Calculated properties

We ran r²SCAN+rVV10 on I4/mcm Mo2B(001) on Pm-3m CuAu3(100) and found that its work of separation is 4.38 J/m², its shortest distance across is 2.64 Å and its contact potential is -0.123 eV.
When C2/m Al2O3(100) on Pnma GeS(100) is calculated with r²SCAN+rVV10, the work of separation is 0.410 J/m², the shortest distance across is 3.04 Å and the interface dipole is 0.0537 eV.